Simulation summary

m-HfO2, Sn_Hf–Vac_O center, 3-fold Hf-coordinated O site, mean distance 2.08 Å, total magnetic moment 0 μB for q = +2 and 1 μB for q = +1, metastable configuration for q = +1 by r2SCAN + one-dimensional multiphonon theory with HSE06 coupling (remark: one charge is never the lowest (negative U); the host also self-traps holes; other routes probably dominate; such values missed their lab check badly, and real capture can be far faster) → direct multiphonon capture cross-section at 300 K (hole capture at charge +1) 1.3e-21 cm²